SrPd3Au2 (#191), neutral Au monovacancy, 36-atom supercell, referenced to the pure elements
functional: DFT-HSE06
remark: doubtful: it includes the strain energy of another functional's geometry
E_f: 1.27 eV